| Formula | System | Theory | Result |
|---|---|---|---|
| α-cristobalite SiO₂(101) at a hydroxyl coverage of 4.9 nm⁻² (one OH per silanol Si) | reaction O-SiH2Me* + H2O → O-SiHMe(OH)* + H2 (co-reactant's ligand exchange; following O-H* + SiH3Me → O-SiH2Me* + H2; the grafted Si is bonded to one O of the surface), A_cell = 1.63 nm² | r2SCAN+rVV10 | newly formed Si–O bond distance in the final state 1.65 angstrom; newly formed H–O bond distance in the final state 0.98 angstrom |
| hydroxylated monoclinic HfO₂(1̄11), with 2.3 terminal OH and 2.3 bridging OH per nm² | reaction O-SiH3* + H2O → O-SiH2(OH)* + H2 (co-reactant's ligand exchange; following O-H* + SiH3(NiPr2) → O-SiH3* + HNiPr2; the grafted Si is bonded to two O of the surface), A_cell = 1.31 nm² | r2SCAN+rVV10 | newly formed Si–O bond distance in the final state 1.79 angstrom |